Calculated properties

SiH2(NEt2)2 adsorbed on Ge(100)-(2×1), with one H on each dimer atom, coverage 0.39 per nm², intact by r²SCAN+rVV10 -> surface distortion energy 0.01 eV, adsorbate preparation energy 0.02 eV, E_int between the deformed adsorbate and surface -0.64 eV, non-local van der Waals contribution to the adsorption energy -0.50 eV
B2H6 adsorbed at a hydroxylated wurtzite ZnO(0001) surface bearing 5.6 OH in bridging sites per nm², coverage 0.92 per nm², intact by r²SCAN+rVV10 (remark: the slab has an unscreened polarization field; at best metastable, as a reacted form is lower in r2SCAN+rVV10) -> surface distortion energy 0.02 eV, adsorbate preparation energy 0.00 eV, E_int between the deformed adsorbate and surface -0.43 eV, non-local van der Waals contribution to the adsorption energy -0.22 eV
O2 on NH2/H-terminated GaN(10-10), one NH2 per top Ga and one H per top N, coverage 1.01 per nm², intact by r²SCAN+rVV10 -> surface distortion energy 0.00 eV, adsorbate preparation energy 0.00 eV, E_int between the deformed adsorbate and surface -0.15 eV, non-local van der Waals contribution to the adsorption energy -0.10 eV, ΔE_ZPE on adsorption 0.01 eV, highest harmonic ν̃ of the adsorbate 1599 cm^-1
GaCl3 adsorbed on bare monoclinic HfO2(-111), coverage 0.76 per nm², intact by r²SCAN+rVV10 -> surface distortion energy 0.79 eV, adsorbate preparation energy 0.83 eV, E_int between the deformed adsorbate and surface -4.68 eV, non-local van der Waals contribution to the adsorption energy -0.43 eV, ΔE_ZPE on adsorption 0.03 eV, highest harmonic ν̃ of the adsorbate 425 cm^-1